Calculated properties

At the r²SCAN level, CaAl2ThO6 (space group Pmc2_1) shows an E_f of -3.55 eV per atom.